Computed values

## gas-phase reaction WO(OtBu)4 → WO(OH)(OtBu)3 + Me2C=CH2
ωB97M-V results
remark: not checked against measurements
ΔH‡_298K for a single step: 187.6 kJ/mol
activation Gibbs energy ΔG‡ at 298 K and 1 bar for a single step: 181 kJ/mol
activation Gibbs energy ΔG‡ at 500 K and 1 bar for a single step: 178 kJ/mol
activation Gibbs energy ΔG‡ at 700 K and 1 bar for a single step: 175 kJ/mol
molar entropy of activation for one step at 298 K and 1 bar: 21 J/(mol K)

## the gas-phase reaction Rh(OAc)3 + H2 → RhH(OAc)2 + AcOH
r2SCAN-D4//PBE0-D3(BJ) results
remark: not checked against measurements; oxidative addition wasn't searched
one-step activation enthalpy at 298 K relative to the separated reactants: 69.4 kJ/mol

## the gas-phase reaction SiBr4 + H2S → SiBr3(SH) + HBr
CCSD(T)//PBE0-D3(BJ) results
remark: not checked against measurements; the barrier from the reactants' complex may be much higher
one-step activation enthalpy at 298 K relative to the separated reactants: 152.9 kJ/mol

## gas-phase reaction Ga(NMe2) → GaH + MeN=CH2
r2SCAN-D4//PBE0-D3(BJ) results
remark: not checked against measurements; the saddle lies below the separated products
ΔH‡_298K for a single step: 144.6 kJ/mol